Computed values

transition-state theory on ωB97M-V//r²SCAN+rVV10 run on OH-terminated amorphous Ta2O5 (4.7 OH nm⁻²), reaction O-H* + Ru(EtCp)2 → O-Ru(EtCp)* + EtCpH (Ru(EtCp)2 = bis(ethylcyclopentadienyl)ruthenium) at a full inhibitor layer of bis(dimethylamino)dimethylsilane (bound by SiMe2(NMe2)2 + H* → SiC4H12N* + C2H7N; 3.1 per nm²), less one molecule per cell,, 1.27 nm² surface unit cell, gas-phase pressure of 10 Pa (remark: not checked against measurements; no saddle was found; one patch of a glass that a learned potential made; the products lie above the transition state; the slab has a lower form; with estimated vibrations) finished: log10 of the net turnover frequency in s⁻¹ at 150 °C, neglecting competing reactions = -18.8, log10 of the net turnover frequency in s⁻¹ at 250 °C, neglecting competing reactions = -14.3, log10 of the net turnover frequency in s⁻¹ at 350 °C, neglecting competing reactions = -11.3